crystal  system  theory  isotropic hyperfine parameter a for ¹¹B [MHz]  A$_{dip}$(¹¹B) (A∥ = A$_{iso}$ + 2A_dip) [MHz]  ¹¹B quadrupolar coupling constant C$_Q$ [MHz]  site spin magnetisation (Voronoi-cell integration) [electrons]
c-boron nitride  substitutional Ni on the B site (NiB), charge 0, spin 3/2, about Td symmetry, nucleus: B with 4 N at 1.56 to 1.57 Å, 4.44 Å from the atom with the most spin, mean of 12 alike  DD-PBE0 on HSE06 geometries  -0.22  0.30  -0.08  -0.001